Calculated properties

clean Al(111) single-crystal surface, ordered monolayer of the sulfonic acid C12H26O3S (R-SO3H → RSO3* + ½ H2, R = dodecyl), surface density 3.63 molecules per nm², 1 in each cell | rev-vdW-DF2 (remark: not checked against measurements) | work function of the uncoated surface: 4.27 eV
reaction Al(N(CH3)2)3Cl* → Al(N(CH3)2)3* + Cl* on Al/Cu-terminated θ-CuAl2(101) | harmonic transition-state theory on RPBE//rev-vdW-DF2 (remark: the surface itself rearranges) | log10 of the forward rate constant in s⁻¹ (200 °C): 8.3 | log10 of the forward rate constant in s⁻¹ (300 °C): 9.3 | log10 of the forward rate constant in s⁻¹ (400 °C): 10.0
zinc selenide, H–In defect pair (H_i–In_Zn), charge 0, C3v symmetry, local vibrational mode: the 2nd highest of 2, a bend or wag of H across its bond to In, 2-fold degenerate | r2SCAN meta-GGA | share of the mode's kinetic energy (on the defect's H): 0.98
the gas-phase reaction Mo(N(CH3)2)4 + cyclo[NHSiH2NHSiH2] → Mo(NHSiH2NHSiH2N(CH3)2)(N(CH3)2)3, second reactant: a molecular model of a silazane ring of two Si; surface modeled: silicon nitride | ωB97M-V//ωB97X-D3(BJ) | Eckart tunneling factor at the highest transition state (100 °C): 1 | Eckart tunneling factor at the highest transition state (200 °C): 1 | Eckart tunneling factor at the highest transition state (300 °C): 1 | Eckart tunneling factor at the highest transition state (400 °C): 1
neutral complex [Ru(C2H4NO2)(OH)3(H2O)] in water, octahedral, triplet, ligand bound by 1 amine N and 1 carboxyl O; ligand, in any protonation state: glycinate | ωB97M-V/SMD//B3LYP-D4 with no outer waters | intrinsic atomic orbital charge on Ru: 1.62 e | intrinsic atomic orbital charge on the glycinate ligand: -0.34 e | mean intrinsic atomic orbital charge per hydroxide ligand: -0.49 e | intrinsic atomic orbital charge on the water ligand: 0.19 e | intrinsic atomic orbital charge on the most positive H: 0.444 e | spin population on Ru: 1.61
Ga7AlAs8 (space group F-43m), Mg on Al's site, an ordered alloy | HSE06 hybrid DFT (remark: not checked against measurements) | highest stable charge: 0.00 e | lowest stable charge: -1 e
reaction ScCl3(g) + 7/2 Si2Cl6(g) → ScSi(s) + 6 SiCl4(g) | optB88-vdW//rev-vdW-DF2 (remark: this method missed its lab check, putting depositions too far uphill) | electronic reaction energy: 0.35 eV | reaction free energy with each gas at 1 bar (200 °C): -0.17 eV | reaction free energy with each gas at 1 bar (300 °C): -0.26 eV | reaction free energy with each gas at 1 bar (400 °C): -0.33 eV
(101) face of α-cristobalite (SiO2) bearing 4.9 single silanols (≡Si–OH) per square nanometre, reaction O-Mg(C5H5)* + H2O2 → O-Mg(OOH)* + CpH (co-reactant's ligand exchange; following O-H* + MgCp2 → O-Mg(C5H5)* + CpH; the grafted Mg is bonded to one O and one OH of the surface), simulation cell of area 1.63 nm² | r2SCAN+rVV10 | computed gap of the thin slab with its surface states (before the step): 4.18 eV | computed gap of the thin slab with its surface states (at the transition state): 4.50 eV
N on Si's site with added H near the interface of SiO2 on Si0.75Ge0.25(001) strained to Si, 3.8 Å deep in Si0.75Ge0.25, measured from interface 1 | HISS (remark: one site in one model; not checked against measurements) | binding energy (positive if bound) relative to a free H atom (charge -1 before and after): 2.36 eV
CdI2-type hafnium disulfide, Ag-on-Hf substitution (Ag_Hf) | DD-RSH-CAM (remark: less sure for a partly filled d or f shell; a lower state may be missing) | transition level above valence band (-1/-2): 0.91 eV | transition level below conduction band (-1/-2): 1.16 eV | transition level above valence band (-2/-3): 1.57 eV | transition level below conduction band (-2/-3): 0.50 eV
aqueous [Au(C3H2O4)2]⁻, square planar, singlet, ligand bound by 4 carboxyl O; ligand, in any protonation state: malonate | B3LYP-D4/C-PCM with no outer waters | bond length from Au to the ligand's carboxyl O: 2.000 Å
amorphous 1:3:6 indium-gallium-zinc oxide, O atom (bonded to 1 In, 1 Ga and 1 Zn; 2.82 Å from the defect) at an O vacancy holding one H (charge -1; as H on metal; the missing O was bonded to 1 In, 1 Ga and 2 Zn; nearest metals Zn at 1.9 Å, Zn at 2.0 Å, Ga at 2.0 Å, In at 2.2 Å and Zn at 2.8 Å) | r2SCAN meta-GGA (remark: such values missed their lab check; a learned potential made the glass; it may ionize in a larger cell; metals trap two of the electrons, and in HSE06 such forms are almost never as stable as charge +1) | quadrupole coupling C_Q of ¹⁷O: 2.95 MHz | field-gradient asymmetry η: 0.32
transition state for the gas-phase protolysis reaction HfH2(CH3O)2 + H2 → HfH3(CH3O) + CH3OH, reaction path with 2S+1 = 1 | ωB97X-D3(BJ) | Hf-O distance (breaking bond): 2.13 Å | Hf-O Mayer bond order (breaking bond): 0.54 | H-H distance (breaking bond): 1.07 Å | H-H Mayer bond order (breaking bond): 0.43 | Hf-H distance (forming bond): 2.06 Å | Hf-H Mayer bond order (forming bond): 0.49
beta-Ga2O3 (space group C2/m), Be on Ga's site next to Li on Ga's site, charge 0, spin 1/2, on the Ga site with 4 O at a mean 1.84 Å and the Ga site with 4 O at a mean 1.84 Å, about C1 symmetry, nucleus: Ga with 4 O at 1.82 to 1.87 Å, 1.87 Å from the atom with the most spin | PBEsol on HSE06 geometries | quadrupole coupling eQVzz/h of ⁶⁹Ga: -18.6 MHz | net spin on the atom (in its Voronoi cell): -0.002 electrons
a single B adatom on Cu(110) | transition-state theory on r2SCAN+rVV10 (remark: this method missed its lab check on barriers; the adatom is metastable, as it's lower once it enters or rearranges the surface) | rate per path of hopping in the second easiest direction (25 °C): 5.7e-15 s⁻¹ | rate per path of hopping in the second easiest direction (100 °C): 1.7e-09 s⁻¹ | rate per path of hopping in the second easiest direction (250 °C): 0.0029 s⁻¹ | rate per path of hopping in the second easiest direction (400 °C): 8.4 s⁻¹
amorphous In-Zn oxide (In:Zn = 1:5), O atom (of a hydroxyl; neighbours Zn at 1.94 Å (which has 4 O), In at 2.02 Å (4 O); H at 1.025 Å; 1.02 Å from the defect) at an O vacancy holding two H (charge +2; as one H on metal and a hydroxyl; the missing O was bonded to 2 In and 2 Zn; nearest metals Zn at 1.9 Å, Zn at 1.9 Å, In at 2.6 Å, In at 2.9 Å and Zn at 3.3 Å) | LAK ΔSCF on r2SCAN geometries (remark: a learned potential made the glass; without the cell's charged background, about 0.2 eV higher per unit of positive charge) | core-level O 1s binding-energy shift (relative to its element's mean in the defect-free film): 0.97 eV
GaN in the P63mc structure containing 6.1×10²⁰ antimony impurities per cubic centimeter on 1.39% of the nitrogen lattice positions, neutral dopants arranged periodically, fixed undoped r2SCAN cell, without spin-orbit interaction | LAK on r2SCAN geometries (remark: not checked against measurements) | shift of the valence band edge on doping (aligned at the host's cores): -0.101 eV | spectral weight kept by the valence band edge: 83 % | share of the valence band edge on Sb: 1.5 % | shift of the conduction band edge on doping (aligned at the host's cores): 0.027 eV | spectral weight kept by the conduction band edge: 96 % | share of the conduction band edge on Sb: 0.5 %
Ni(C2H4)Cl/Ni(111) | RPBE//rev-vdW-DF2 (remark: the same calculation in rev-vdW-DF2 missed its lab check) | formation energy (against Ni(s), CH4(g), HCl(g) and H2(g)): 1.72 eV
aqueous-phase reaction between H2O and Cd(OH)(TeH)(H2O)2 forming Cd(OH)2(H2O)2 and TeH2, undissociated solutes at 1 mol L⁻¹ in pure water, no explicit solvent molecules | ωB97M-V/C-PCM//B3LYP-D4 (remark: checked against only a few measurements) | Gibbs energy of reaction at 25 °C: 108.7 kJ/mol
layered hexagonal AlN alloyed with Li and Si (2.08% and 4.17% of the cation sublattice, respectively), flat layers imposed, fully relaxed, single Al45Si2LiN48 SQS | r2SCAN+rVV10 (remark: the same calculation in HSE06 missed its lab check) | computed band gap (counting any defect levels): 3.94 eV
reaction Co(tmeda)Cl2* → Co(tmeda)Cl* + Cl* on Co/Si-terminated CoSi(100) precovered with 2.6 N(CH3)2 per nm², 1.56 nm² cell, tmeda: tetramethylethylenediamine | harmonic transition-state theory on r2SCAN+rVV10//rev-vdW-DF2 (remark: the same calculation in rev-vdW-DF2 missed its lab check on clean surfaces' barriers; the energy of spin polarization is rev-vdW-DF2's; an adsorbed state may be short-lived; no saddle was found on the path; the slab's lower magnetic state isn't used; may be too fast, as any rise to the separated fragments isn't counted) | log10 of the forward rate constant in s⁻¹ (200 °C): 12.9 | log10 of the forward rate constant in s⁻¹ (300 °C): 13.1 | log10 of the forward rate constant in s⁻¹ (400 °C): 13.1
monoclinic (P21/c) Hf0.75Zr0.25O2 with Si on 3.12% of the cation sites, stress-free, one quasi-random Hf23Zr8SiO64 cell | DFT (PBEsol) | mean static permittivity (at fixed strain): 18.9 | lowest principal static permittivity (at fixed strain): 16.0 | middle principal static permittivity (at fixed strain): 19.1 | highest principal static permittivity (at fixed strain): 21.5
adsorbed atomic Cl on Si-terminated NbSi2(10-12) precovered with 13.7 × 10¹⁴ O atoms/cm², A = 1.53 nm² | rev-vdW-DF2 (remark: the surface itself rearranges; the layer rearranges into a lower form than its reference; the layer has a lower arrangement that the search missed; may include a further rebuilding of the surface) | net Bader charge on the adsorbate: -0.73 e | work function change on adsorption: 0.03 eV | highest harmonic wavenumber of the adsorbate: 384 cm-1
gaseous methyl isocyanide (CNMe), C atom (bonded to N), isolated molecule | CCSD(T) with a fixed core hole on r2SCAN+rVV10 geometries | core-level C 1s binding-energy shift (relative to C bonded to 4 H in gaseous CH4): 1.56 eV